Compound	Case	Functional	Remark	Result
amorphous Al2O3 with 7.2 OH per nm²	MoO2Cl2 adsorbed on a full inhibitor layer of CF3C2H4SH (bound by CF3C2H4SH + OH* → C3H4SF3* + H2O; 2.7 per nm²), 1.11 nm² cell	rev-vdW-DF2//r2SCAN+rVV10	not checked against measurements; one patch of a glass that a learned potential made; the slab has a lower form	energy of molecular adsorption, with negative values meaning bound -1.19 eV
HfO2, polar orthorhombic phase (Pca21)	(001) thin film, -3% biaxial misfit strain, collective polarization reversal passing through the tetragonal structure	RPA@r2SCAN on r2SCAN+rVV10 geometries	not checked against measurements	barrier height for polarization switching 85.5 meV per formula unit
zircon (ZrSiO4)	H_i defect	r²SCAN	-	nearest-neighbour H–O distance, charge state +1 1.03 Å
gaseous GeMe(NH2)	name: amido(methyl)germanium	ωB97M-V without VV10//ωB97X-D3(BJ)	-	μ 1.13 D
Ir(111) with an adatom	added Ir atom (originally bonded to 3 Ir) carrying 3 hfac, 1.59 nm² cell	r2SCAN+rVV10	-	Bader charge q of the iridium atom 1.31 e; total Bader charge of the ligands -2.78 e; displacement of the Ir atom toward the vacuum 0.54 Å; smallest bond length linking the iridium atom to the surface 2.59 Å; number of unbroken bonds between the Ir atom and the surface 1
the aqueous conversion of [Fe(C4H4O6)(H2O)3] (octahedral, quintet, ligand bound by 1 alcohol OH and 2 carboxyl O, protonated at alcohol O and coordinated alcohol O) to [Fe(C4H4O6)(H2O)5] (octahedral, quintet, ligand bound by 1 carboxyl O, protonated at alcohol O ×2)	balanced by liquid water; ligand, in any protonation state: L-tartrate	LC-ωPBE-D3(BJ)/SMD//B3LYP-D4 with no outer waters	not checked against measurements	standard free energy change ΔG° at 25 °C 15.7 kJ/mol
gas-phase ion-pair formation e⁻ + TaCl2(OMe) → TaCl2⁻ + OCH3⁺ (rearranged) + e⁻	-	B2GP-PLYP-D3(BJ)//ωB97X-D3(BJ)	not checked against measurements; a ground state's spin is unsure	reaction threshold energy from thermochemistry at 0 K 10.79 eV
a-WO3 with 4.1 OH/nm² (W native oxide model)	reaction O-H* + Ru(acac)2(CO)2 → O-Ru(acac)(CO)2* + Hacac (Ru(acac)2(CO)2 = bis(acetylacetonato)dicarbonylruthenium), in-plane cell area 1.46 nm², pressure of the gas 10 Pa	transition-state theory on r2SCAN+rVV10	this method missed its lab check on sticking probabilities; a higher saddle may lie on the way; one patch of a glass that a learned potential made; the saddle covers only part of the step	activation energy of the reaction from the adsorbed state, from the local Arrhenius slope at 250 °C 0.92 eV; log10(ν / s⁻¹) of the reaction out of the adsorbed state at 250 °C 13.4; log10 of the surface reaction rate constant relative to the adsorbed state, k in s⁻¹, T = 250 °C 4.6; log10 kr (reverse reaction, kr in s⁻¹) at 250 °C 7.5; log10 of the reaction probability per impingement at T = 250 °C -4.5
Ce-doped wurtzite Zn0.67Mg0.33O with Ce on 4.17% of cation sites and charge-compensating vacancies on 4.17% of cation sites	cell and ions relaxed to zero stress, single Zn28Mg16Ce2O48 SQS cell	HSE	not checked against measurements	piezoelectrically stiffened longitudinal sound velocity along the c axis 6.04 km s⁻¹
clean (110) surface of tungsten	reaction HfCp(NMe2)3 → Hf(C5H5)(NMe2)2* + NMe2* (HfCp(NMe2)3 = (cyclopentadienyl)tris(dimethylamido)hafnium) at a full inhibitor layer of pyridine (bound by pyridine → C5H4N* + ½ H2; 4.7 per nm²), in-plane cell area 1.48 nm², pressure of the gas 10 Pa	transition-state theory on rev-vdW-DF2//r2SCAN+rVV10	not checked against measurements; from a constrained structure, not a true saddle; with estimated vibrations	log10 of the surface reaction rate constant relative to the adsorbed state, k in s⁻¹, T = 250 °C -45.2
surface step MoCl4* + Si* → MoCl3* + SiCl* on the (321) face of molybdenum	-	harmonic transition-state theory on rev-vdW-DF2	this method missed its lab check on barriers; close to its periodic image, so may depend on the cell's size; a reactant or product has no intact minimum	log10 k_fwd (s⁻¹ per site, unit coverages) at 200 °C -2.6; log10 k_fwd (s⁻¹ per site, unit coverages) at 300 °C 0.0; log10 k_fwd (s⁻¹ per site, unit coverages) at 400 °C 1.8
gas-phase dissociative ionization e⁻ + Ni(OMe)2 → Ni(OMe) + OCH3⁺ (rearranged) + 2 e⁻	-	r2SCAN-D4//ωB97X-D3(BJ)	not checked against measurements	reaction threshold energy from thermochemistry at 0 K 11.23 eV
4H-SiC	B_i defect, total spin moment of 1 μB in the +2 charge state and 0 μB in the +1 charge state	r²SCAN	this method missed its lab check	(+2/+1) defect level above the top of the valence band 1.11 eV; (+2/+1) defect level below the bottom of the conduction band 1.49 eV
(2×1)-reconstructed Si0.5Ge0.5(100) surface with each dimer atom capped by a single H	band of the bend of GeH bonded to three Si (2 modes per cell), slab model with a cell area of 1.2 nm²	GGA-PBEsol	not checked against measurements; one random arrangement of the alloy	infrared intensity I⊥ (per cell, field perpendicular to the surface plane) 0.1 km/mol
an isolated pair of neutral Mg and Ga atoms	lowest electronic state found, relative to the separate atoms	scalar-relativistic r2SCAN	not checked against measurements	interaction energy ΔE_int at 0.2 Å 7113.8 eV; interaction energy ΔE_int at 0.25 Å 4517.8 eV; interaction energy ΔE_int at 0.3 Å 2955.5 eV; interaction energy ΔE_int at 0.35 Å 2003.2 eV; interaction energy ΔE_int at 0.4 Å 1399.6 eV; interaction energy ΔE_int at 0.45 Å 1005.2 eV
gaseous Ta(OEt)5	name: pentaethoxotantalum	ωB97X-D3(BJ)	-	Hirshfeld charge q(Ta) 0.85 e; Hirshfeld charge on each ethoxo ligand -0.17 e
wurtzite Al0.75Sc0.25N with Y on 16.7% of the cation sites	(0001) film at -2% biaxial strain, one quasi-random Al28Sc12Y8N48 cell	DFT-LDA	not checked against measurements	piezoelectrically stiffened longitudinal sound velocity along the c axis 8.04 km s⁻¹
electron-impact cracking of CF3CF=CHF gas to F⁺ + CF3CCHF + 2e⁻	parent molecule: (Z)-1,2,3,3,3-pentafluoropropene	B2GP-PLYP-D3(BJ)//ωB97X-D3(BJ)	this method's mean absolute error is over its lab check's limit	reaction threshold energy from thermochemistry at 0 K 22.52 eV
fcc Rh(111) / ≈15 Å melt-quenched a-TiN / fcc Rh(111)	lowest-E of 3 small samples, bottom → top, close-packed rows ∥, leads aligned	r²SCAN	a learned potential made the glass; the film is partly ordered	average Bader charge per N atom in the interlayer -1.63 e; average Bader charge per Ti atom in the interlayer 1.79 e
δ-AuSn	r2SCAN-relaxed structure	LAK + Boltzmann transport with a constant relaxation time	the same calculation in r2SCAN missed its lab check on Hall coefficients for a constant mean free path	295 K ordinary Hall coeff. (low field, B along a, − for electrons, + for holes) -1.29 ×10⁻¹⁰ m³/C; ordinary Hall coefficient R0 in the low-field limit (T = 295 K, H ∥ c, negative for electrons) -1.94 ×10⁻¹⁰ m³/C; low-field ordinary Hall constant at 295 K, averaged over field directions (positive if hole-like) -1.51 ×10⁻¹⁰ m³/C
splitting of cyclo[C(CH2CH3)(SiH2)CHCHCHCH] into cyclo[C(CH2CH3)(SiH)CHCHCHCH] and atomic hydrogen on silicon-terminated IrSi(011) (all species adsorbed, axes b < a < c)	-	optB88-vdW//rev-vdW-DF2	the same calculation in rev-vdW-DF2 missed its lab check; the saddle has no imaginary mode on a rigid slab	forward activation barrier from the adsorbed reactant 0.08 eV
amorphous form of InGaZnO4	H atom (neighbours Ga at 1.59 Å (which has 3 O), Zn at 1.84 Å (4 O); nearest O at 2.50 and 2.75 Å) at an O vacancy holding one H (charge 0; as H on metal; the missing O was bonded to 1 In, 1 Ga and 1 Zn; nearest metals Ga at 1.8 Å, Zn at 2.1 Å, In at 2.5 Å, Zn at 2.7 Å and Zn at 3.2 Å)	LAK on r2SCAN geometries	a learned potential made the glass; it may ionize in a larger cell; this form is never the stable one in HSE06	integrated s spin density within the atom's PAW sphere 0.003 electrons
a 2-atom Ir cluster on α-cristobalite SiO2(101) with 4.9 Cl per nm²	unreacted with the surface	r2SCAN+rVV10	this method missed its lab check; an atom lies within the surface; rests on an intact structure that is metastable against reacting with the surface	energy of the heaped or upright form less the flat-lying form 0.55 eV
SiCl3OH adsorbed on Si-terminated hexagonal MoSi2(10-11)	-	rev-vdW-DF2	this method missed its lab check	adsorption energy ΔE_ads (exothermic negative) -0.56 eV; E_f (vs. H2O(g), SiH4(g), HCl(g), H2(g)) -3.84 eV